{"compound": "Ag11Sb3", "space_group": "Amm2, No. 38", "method": "DFT-r2SCAN", "total DOS at the Fermi energy calculated with SOC [per eV per atom]": 0.17}
{"compound": "PuSn2Sb", "space_group": "P4/mmm, No. 123", "method": "r2SCAN+rVV10", "total DOS at the Fermi energy calculated with SOC [per eV per atom]": 0.88}
{"compound": "Nb6PtGa", "space_group": "I4/mmm, No. 139", "method": "DFT-r2SCAN", "total DOS at the Fermi energy calculated with SOC [per eV per atom]": 0.83}
{"compound": "BaMg2Au3", "space_group": "Cmcm, No. 63", "method": "DFT-r2SCAN", "total DOS at the Fermi energy calculated with SOC [per eV per atom]": 0.41}